Simulation summary

According to DFT-r2SCAN, La2Ir3Al (R-3m) has a Vzz at the Ir nucleus of 32.5 ×10²¹ V/m² and a η of the EFG at Ir of 0.56.
According to r2SCAN+rVV10 with HSE06 band edges, a rhombohedral NaInSe2(01-12)/monoclinic Bi2Se3O10(100) stack (remark: this method missed its lab check) has a conduction band lineup (NaInSe2 measured from Bi2Se3O10) of -0.57 eV.
At the r2SCAN+rVV10 level, the 197Au Mössbauer resonance in AuBiCaSe3 (P21/m) shows a gold quadrupole splitting Δ of 3.44 mm/s, a Vzz at the Au nucleus of 32.1 ×10²¹ V/m² and a η of the EFG at Au of 0.25.
At the DFT-r2SCAN level, ordered BeSe0.5S0.5 (P-4m2) (remark: signs depend on the cell's orientation) shows an electro-optic coefficient r13 of 0.26 pm/V and an electro-optic coefficient r51 of 0.26 pm/V.
At the DFT-r2SCAN level, Ca5Ge2Bi (I4/mcm) shows a ΔEf of -0.87 eV atom⁻¹.
At the r2SCAN+SOC level, Pd3Ni4V (I4/mmm) shows an orbital magnetic moment of nickel with spins along c of 0.023 Bohr magnetons and a mL(Ni) with spins along the a direction of 0.023 Bohr magnetons.
According to r2SCAN+SOC, valence-band holes in NdTeCl (P4/nmm) (remark: The undoped crystal's own electrons and holes change the coefficient by 10 μV/K or more up to 10¹⁸ per cm³ at 600 K and up to 10¹⁹ at 900 K, and the second set's often at heavier doping and lower temperature too. Those values hang on the gap, and on giving electrons and holes the same relaxation time. r2SCAN usually makes a gap too narrow. In the DFT code and without spin-orbit coupling, HSE06 gives these bands a gap of 1.00 eV) has a 900 K Seebeck coefficient when doped to 1e+18 carriers per cubic centimeter of 17 uV/K.
According to r2SCAN+U, rubidium vanadyl phosphate (P212121) (at a temperature of 600 K) has a phonon frequency below which 90% of the heat is carried for a grain size of 100 nm of 435 1/cm.
At the DFT-r2SCAN level, the 197Au Mössbauer resonance in AuRh2Ba5 (I4/mcm) shows a gold quadrupole splitting Δ of -1.62 mm/s, a Vzz at the Au nucleus of -15.3 ×10²¹ V/m² and a η of the EFG at Au of 0.00.
According to DFT-r2SCAN, BaAuIn (P-6m2) has an Au quadrupolar coupling constant CQ (absolute value) of 482 MHz and a highest Au NQR frequency of 241 MHz.
According to HSE06+SOC, the junction between In0.25Al0.4375Ga0.3125N and In0.125Al0.3125Ga0.5625N (substrate: GaN(10−10)) (remark: this method failed a lab check: barrier for holes) has a valence band lineup (In0.25Al0.4375Ga0.3125N measured from In0.125Al0.3125Ga0.5625N) of -0.077 eV.
At the r2SCAN+rVV10 level, a tetragonal Si3Ge(112) [diamond structure (110)]/cubic CuCl(110) junction shows an interface dipole potential step of 0.03 eV.
At the r2SCAN with HSE06 band edges level, the point defect Nb_Hf in HfBaSi3O9 (P-6c2) shows an ε(+/0) − Ev of 4.32 eV, an Ec − ε(+/0) of 2.16 eV and an Ec − ε(0/-) of 1.01 eV.
At the r2SCAN+rVV10 shifted to the HSE06 gap level, ReK2BrCl6 (P1) shows an α_direct at λ = 589 nm of 1.1 per μm.
At the r2SCAN+rVV10 with HSE06 band edges level, I23 Bi12GeO20(100) on F-43m SiC(100) (remark: this method missed its lab check) shows a conduction band lineup (Bi12GeO20 measured from SiC) of -0.36 eV.
According to r2SCAN shifted to the HSE06 gap, Na3Np3HfS8 (R-3m) has a theoretical absorption onset relative to the band gap of 0.23 eV, a direct absorption edge (α = 10 μm⁻¹) of 2.02 eV and an α_direct at λ = 589 nm of 18 per μm.